intermediate 2 of the aqueous Ti(OH)₃-OTi(OH)₃ + H₂SO₄ reaction (Ti-O bond breaking, cluster model of TiO₂), 3 further explicit waters, etchant at 1 mol/L, its parts already together, a path on which the metal first binds the new group; at this point: with the bond whole and a new group other than water on the metal / B3LYP-D4/C-PCM / Ti-O distance (bond to the leaving group): 1.970 Å